We ran DFT-r2SCAN on orthorhombic NaBF4 and found that its B0 is 29 GPa.